DFT results

Formula	Symmetry	System	Theory	Remark	Result
HfGeSi2O8	P3m1	under an applied pressure of 1.5 GPa	MACE-MPA-0 (machine-learned potential)	-	atomic volume 20.9 Å3/atom
RhCuAl2	P4/mmm	-	GGA-PBEsol	-	formation enthalpy -0.66 eV atom⁻¹
CaAgGe	P-62m	-	GGA-PBEsol	-	atomic volume 20.7 Å3/atom
HfZr2MoC2N2	Cm	-	GGA-PBEsol	-	atomic volume 12.1 Å3/atom
GeCN2O	P21	+1.5% shear strain between [100] and [010]	GGA-PBEsol	-	strain energy per atom 0.688 meV per atom; shear stress τ 1.536 GPa
MnSbS3	R-3	(0001) in-plane biaxial strain of -1.6%	vdW-DF-C09	-	electron effective mass 0.80 mₑ
gamma titanium aluminide	-	-	GGA-PBE	-	mean density of states in a window of roughly ±0.2 eV centred on E_F 0.908 states/eV per atom; average electron speed at the Fermi level 3.658 10⁵ m/s
L12 TaCo3	-	+3% equibiaxial strain in (111), other strain components zero	GGA-PBEsol	-	mean density of states in a window of roughly ±0.2 eV centred on E_F 1.121 states/eV per atom; average electron speed at the Fermi level 2.286 10⁵ m/s; average in-plane stress (σ_xx + σ_yy)/2 (tensile > 0) 17.01 GPa
MnCoNi2	Pmmm	-3% uniaxial strain along [100], other dimensions held	MEAM (force field)	-	strain energy per atom 10.50 meV per atom; σ_uniaxial (tensile > 0) -10.43 GPa
PtNiS2	Pmmm	-1.5% biaxial strain in the (001) plane	SevenNet-l3i5 (machine-learned potential)	-	atomic volume 17.1 Å3/atom
In3Al3P2Sb4	P3m1	at 1 GPa	r²SCAN	-	cell parameter a 4.328 angstrom; lattice parameter c 21.14 angstrom; calculated density 4.720 g/cm^3; avg. NN distance r_NN 2.560 angstrom; d_min(Sb–first shell) 2.652 angstrom; d_max from Sb to its first coordination shell 2.819 angstrom
NaBi2	Fd-3m	-	SevenNet-0 (machine-learned potential)	-	speed of sound (longitudinal, polycrystalline) 2.137 km/s; transverse elastic wave velocity in the polycrystal 0.797 km/s; elastic Debye temperature θ_D 82.63 K
TiW2AlCo8	P3m1	-	rev-vdW-DF2	-	magnetization M 0.25 μB per atom
MoCrO6	Pm	-	PBE+D3(BJ)	doubtful	electron effective mass 3.22 mₑ
Ba2ZrTiO6	P4/mmm	+2% uniaxial strain along [110]	rigid-ion Morse (force field)	-	strain energy per atom 4.114 meV per atom; σ_uniaxial (tensile > 0) 4.724 GPa
ordered Si0.5Ge0.5	Cm	(001) in-plane biaxial strain of +2%	r2SCAN+rVV10	-	hole conductivity effective mass (directional harmonic mean) 0.150 mₑ; strain energy per atom 10.42 meV per atom; average in-plane stress (σ_xx + σ_yy)/2 (tensile > 0) 3.826 GPa